Simulation summary

PBEsol run on Si diffusion along the Σ7 (21-30)[0001] symmetric tilt grain boundary in hcp Ru (remark: the same calculation in r2SCAN missed its lab check) finished: energy barrier for migration along [0001] of the pair formed by Si on a Ru site and a Ru vacancy = 2.42 eV, energy barrier for migration along [4-510] of the pair formed by Si on a Ru site and a Ru vacancy = 3.40 eV, Si interstitial/interstitialcy migration energy, [0001] direction = 1.05 eV